Computed values

Q: What does r2SCAN give for Co2PtNi4 (Imm2)?
A: The total magnetic moment per atom is 1.02 μB per atom.

Q: What does LDA give for orthorhombic Ca8Mg5Zn (Cmmm) (at 4 GPa)?
A: The N(E) within ~0.4 eV of E_F is 0.783 states/eV per atom.

Q: What does r2SCAN give for orthorhombic Mo2Ir (Cmcm) (remark: doubtful: it includes the strain energy of another functional's geometry)?
A: The ΔE_f is -0.06 eV/atom.

Q: What does PBEsol give for PuPt2 (Fd-3m)?
A: The N(E) within ~0.2 eV of E_F is 2.675 states/eV per atom, the spin polarization P close to the Fermi level is 85.35 %, the G_H is 87.08 GPa, the E_VRH is 226.2 GPa, the C11 is 283.4 GPa and the C12 is 138.8 GPa.

Task: estimate the SevenNet-l3i5 (machine-learned potential) result for Au3Ag4 (Immm) (+1.5% uniaxial strain along [100]).
Answer: volume per atom 18.1 A^3/atom

Q: What does r2SCAN give for trigonal SnZn7S7Se (P3m1)?
A: The CBM effective mass is 0.96 m_e.

Task: estimate the HSE06+D3(BJ) result for C2F6Br5SeTa (Cmc21).
Answer: calculated smallest direct gap 3.176 eV

Task: estimate the HSE06 result for Ca4MgTe4S (Immm).
Answer: calculated smallest direct gap 2.545 eV